DFT results

Al6C3N2 (R-3m)
functional: r2SCAN meta-GGA
magnetization M: 0.00 μB per atom

K2BaNi2TeO9 (P63/mmc)
functional: r2SCAN+U
magnetization M: 0.00 μB per atom

TeSe (P3221)
functional: HSE06+D3
magnetization M: 0.00 μB per atom

Cu3O4 (C2/m)
functional: r2SCAN+U
remark: the magnetic order is undecided
magnetization M: 0.14 μB per atom

K4Ga2O7 (P-1)
functional: r2SCAN meta-GGA
magnetization M: 0.00 μB per atom

Ti2HfSiC2 (P63/mmc)
functional: r2SCAN meta-GGA
magnetization M: 0.00 μB per atom

ReBiCaO6 (P21)
functional: r2SCAN meta-GGA
magnetization M: 0.00 μB per atom

Al16Ni31Hf16Mg (I-43m)
functional: r2SCAN meta-GGA
magnetization M: 0.00 μB per atom

Mo3N3H (P321)
functional: r2SCAN meta-GGA
magnetization M: 0.00 μB per atom

Be4GeSi3N8 (P1)
functional: r2SCAN meta-GGA
magnetization M: 0.00 μB per atom

chalcopyrite BeSiAs2
functional: B3LYP
magnetization M: 0.00 μB per atom

CuAg2AsS4 (I-42m)
functional: HSE06 hybrid DFT
magnetization M: 0.00 μB per atom

In2TlMg3Ca3Si3SbAs2 (P31m)
functional: r2SCAN meta-GGA
magnetization M: 0.00 μB per atom

Al2Ni3Te (R-3m)
functional: r2SCAN meta-GGA
magnetization M: 0.00 μB per atom

Al3CuHfLu (R3m)
functional: r2SCAN meta-GGA
magnetization M: 0.12 μB per atom

Al6GaCu7O14 (R-3)
functional: HSEsol
magnetization M: 0.00 μB per atom

CaNiGe (Pnma)
functional: r2SCAN meta-GGA
magnetization M: 0.00 μB per atom

Cs3K2In(CN2)3 (P1)
functional: r2SCAN+rVV10
magnetization M: 0.00 μB per atom

Ta3ScC3 (I4132)
functional: GGA-PBEsol
magnetization M: 0.00 μB per atom

MnCoSr2Si2O10 (P21/c)
functional: r2SCAN meta-GGA
magnetization M: 0.00 μB per atom

NiBF6 (C2/m)
functional: r2SCAN+rVV10
remark: the magnetic order is undecided
magnetization M: 0.12 μB per atom

TaAlNi2O6 (R3)
functional: r2SCAN+U
magnetization M: 0.00 μB per atom

BiVMoO7 (P-1)
functional: r2SCAN+rVV10
magnetization M: 0.00 μB per atom

Pa3LuN4 (Cmmm)
functional: r2SCAN meta-GGA
magnetization M: 0.00 μB per atom

Os4ZnAl6Si (C2)
functional: r2SCAN meta-GGA
magnetization M: 0.00 μB per atom

SnBr2F2 (I4/mmm)
functional: rev-vdW-DF2
magnetization M: 0.00 μB per atom

Al4RhF15 (R-3c)
functional: r2SCAN meta-GGA
magnetization M: 0.00 μB per atom

Sb2TeSe3 (P21/m)
functional: r2SCAN+rVV10
magnetization M: 0.00 μB per atom

Ba5Sb2O2 (P4/mmm)
functional: r2SCAN meta-GGA
magnetization M: 0.00 μB per atom

Li3N (lithium nitride) (Pm-3n)
functional: HSE06 hybrid DFT
magnetization M: 0.00 μB per atom

titania-II
functional: r2SCAN meta-GGA
magnetization M: 0.00 μB per atom

Au5Bi2Sb4 (C2/c)
functional: r2SCAN+D4
magnetization M: 0.00 μB per atom